Calculations on the lead platinum fluoride PbPtF6 [R-3m, no. 166] with r²SCAN yield a ∂Eg/∂p of -11.5 meV/GPa, a computed band-gap deformation potential dE_g/d ln V of 0.77 eV, a computed V(∂Eg^dir/∂V) of -1.18 eV and an incompressibility K of 66.9 GPa.
Calculations on TaNiPd6 intermetallic [I4/mmm, no. 139] with r²SCAN yield a computed bandgap energy of 0.00 eV.